Within r2SCAN on HSE06 geometries, a tin monovacancy neighboring tin-site antimony in cassiterite (SnO2) (charge -2, spin 1/2, about C1 symmetry, nucleus: Sn with 6 O at 1.93 to 2.12 Å, 2.09 Å from the atom with the most spin) (remark: not fully relaxed; the isotropic part lacks core polarization) is found to have an a_iso(¹¹⁹Sn) of 178 MHz and a ¹¹⁹Sn dipolar hyperfine coupling T (A∥ = a_iso + 2T) of 6.13 MHz.